ZrSn2GeSi2N8 (Pm), -4.5% uniaxial strain along [001], other dimensions held
functional: PBE
remark: doubtful
harmonic average of the effective mass of holes over crystal directions: 1.585 m_0

calcite-type CCdO$_{3}$
functional: GLLB-SC
harmonic average of the effective mass of holes over crystal directions: 1.808 m_0

CdClHgP (Pmm2, no. 25), ε$_{biax}$ = -1.2% in the (010) plane
functional: PBE
remark: doubtful
harmonic average of the effective mass of holes over crystal directions: 0.484 m_0

B$_{6}$P (R-3m, no. 166)
functional: revPBE
remark: doubtful
harmonic average of the effective mass of holes over crystal directions: 0.707 m_0